amorphous In-Zn-O with In:Zn = 5:1, In atom (bonded to 5 O; 2.00 Å from the defect) at an O vacancy (charge 0; the missing O was bonded to 3 In; nearest metals In at 1.6 Å, In at 1.7 Å, In at 2.0 Å and In at 3.8 Å) | HSE06 on r²SCAN geometries (remark: such values missed their lab check, which had only other elements; a learned potential made the glass) | ¹¹⁵In C_Q: -116 MHz
amorphous oxide with a metal composition of In:Ga:Zn = 5:1:6, In atom (bonded to 5 O and 1 H; to 6 O without the defect; 1.81 Å from the defect) at an O vacancy holding one H (charge -1; as H on metal; the missing O was bonded to 2 In and 2 Zn; nearest metals Zn at 2.0 Å, In at 2.0 Å, Zn at 2.2 Å, In at 2.4 Å and Zn at 3.1 Å) | HSE06 on r²SCAN geometries (remark: such values missed their lab check, which had only other elements; a learned potential made the glass; it may ionize in a larger cell; metals trap two of the electrons, and in HSE06 such forms are almost never as stable as charge +1) | ¹¹⁵In C_Q: -334 MHz
amorphous In-Ga-O with In:Ga = 1:5, In atom (with a share of the trapped electrons; neighbours O at 2.11, 2.13, 2.18, 2.42 and 2.43 Å; nearest metal Ga at 2.63 Å; 3.1 Å from the defect) at interstitial H (charge -1; as a hydroxyl; nearest metals Ga at 2.5 Å, Ga at 2.5 Å, Ga at 2.6 Å, Ga at 2.6 Å and Ga at 2.9 Å) | HSE06 on r²SCAN geometries (remark: such values missed their lab check, which had only other elements; a learned potential made the glass; metals trap two of the electrons, and in HSE06 such forms are almost never as stable as charge +1; includes a lasting rearrangement of the glass) | ¹¹⁵In C_Q: 380 MHz | ηQ: 0.54
amorphous In-Ga oxide (In:Ga = 1:2), In atom (bonded to 5 O and 1 H; to 5 O without the defect; 2.04 Å from the defect) at an O vacancy holding one H (charge +1; as H on metal; the missing O was bonded to 3 In and 1 Ga; nearest metals Ga at 1.9 Å, In at 2.1 Å, In at 2.3 Å, In at 2.7 Å and In at 3.6 Å) | LAK on r²SCAN geometries (remark: such values missed their lab check, which had only other elements; a learned potential made the glass) | ¹¹⁵In C_Q: 182 MHz
amorphous oxide with a metal composition of In:Ga:Zn = 3:2:1, In atom (bonded to 5 O; 3.99 Å from the defect) at an O vacancy (charge 0; the missing O was bonded to 3 In and 1 Ga; nearest metals In at 1.9 Å, In at 2.1 Å, In at 2.4 Å, Ga at 2.4 Å and Ga at 3.7 Å) | LAK on r²SCAN geometries (remark: such values missed their lab check, which had only other elements; a learned potential made the glass; it may ionize in a larger cell) | ¹¹⁵In C_Q: 70 MHz
amorphous oxide with a metal composition of In:Ga:Zn = 2:1:2, In atom (with a share of the trapped electrons; neighbours O at 2.07, 2.12, 2.27 and 2.43 Å; nearest metal Zn at 2.56 Å; 2.67 Å from the defect) at interstitial H (charge -1; as a hydroxyl; nearest metals Zn at 2.4 Å, Zn at 2.5 Å, In at 2.7 Å, In at 2.9 Å and In at 3.0 Å) | LAK on r²SCAN geometries (remark: such values missed their lab check, which had only other elements; a learned potential made the glass; it may ionize in a larger cell; metals trap two of the electrons, and in HSE06 such forms are almost never as stable as charge +1; includes a lasting rearrangement of the glass; the sign means little, as η is near 1) | ¹¹⁵In C_Q: -326 MHz | ηQ: 0.89
amorphous oxide with a metal composition of In:Ga:Zn = 1:4:1, In atom (bonded to 5 O; 2.52 Å from the defect) at interstitial H (charge +1; as a hydroxyl; nearest metals Ga at 2.3 Å, In at 2.5 Å, In at 2.5 Å, Ga at 2.6 Å and Ga at 2.8 Å) | r2SCAN (remark: such values missed their lab check, which had only other elements; a learned potential made the glass) | ¹¹⁵In C_Q: 206 MHz | ηQ: 0.32
amorphous In-Zn-O with In:Zn = 1:2, In atom (bonded to 6 O; 3.85 Å from the defect) at an O vacancy with two H 4.3 Å away (charge 0; as two H on metals; the missing O was bonded to 4 In; the metals nearest to the vacant site are In at 2.2 Å, In at 2.7 Å, In at 2.7 Å, In at 2.9 Å and Zn at 3.0 Å) | r2SCAN (remark: such values missed their lab check, which had only other elements; a learned potential made the glass; includes a lasting rearrangement of the glass) | ¹¹⁵In C_Q: 202 MHz | ηQ: 0.19
amorphous oxide with a metal composition of In:Ga:Zn = 2:1:3, In atom (with a share of the trapped electrons; neighbours O at 2.06, 2.18 and 2.19 Å; nearest metal In at 2.74 Å; 4.54 Å from the defect) at interstitial H (charge -1; as a hydroxyl; nearest metals Zn at 2.4 Å, Zn at 2.5 Å, Ga at 2.5 Å, In at 2.8 Å and Ga at 3.0 Å) | r2SCAN (remark: such values missed their lab check, which had only other elements; a learned potential made the glass; metals trap two of the electrons, and in HSE06 such forms are almost never as stable as charge +1; includes a lasting rearrangement of the glass) | ¹¹⁵In C_Q: -333 MHz | ηQ: 0.88
amorphous In-Ga-Zn oxide (In:Ga:Zn = 1:1:2), In atom (bonded to 5 O; to 6 O without the defect; 2.62 Å from the defect) at two interstitial H from a split H2 (charge 0; as one H on metal and a hydroxyl; the metals nearest to either H are Zn at 1.6 Å, Zn at 2.5 Å, In at 2.6 Å, In at 2.6 Å and In at 2.8 Å) | r2SCAN (remark: such values missed their lab check, which had only other elements; a learned potential made the glass) | ¹¹⁵In C_Q: -174 MHz | ηQ: 0.39
amorphous In-Ga-O with In:Ga = 3:1, In atom (bonded to 5 O at 2.10 to 2.19 Å), defect-free, melt-quenched sample 6 | HSE06 on r²SCAN geometries (remark: such values missed their lab check, which had only other elements; a learned potential made the glass) | ¹¹⁵In C_Q: 287 MHz
amorphous oxide with a metal composition of In:Ga:Zn = 4:1:1, In atom (neighbours O at 2.11, 2.21, 2.22 and 2.23 Å; H at 1.80 Å; nearest metal In at 3.29 Å; 1.8 Å from the defect) at interstitial H (charge -1; as H on metal; nearest metals In at 1.8 Å, In at 3.1 Å, In at 3.4 Å, In at 3.5 Å and In at 3.5 Å) | HSE06 on r²SCAN geometries (remark: such values missed their lab check, which had only other elements; a learned potential made the glass; usually not the lowest form at this charge) | ¹¹⁵In C_Q: -176 MHz | ηQ: 0.13